Calculated properties

Compound	Symmetry	Functional	Result
PdPt2Te6	#162	r2SCAN+rVV10	interlayer sliding barrier 10.79 meV Å⁻²; interlayer slip barrier (harder-to-shear interface if there are two) 10.79 meV Å⁻²
Sb8Te9	#166	r2SCAN+D4	formation energy per atom -0.11 eV atom⁻¹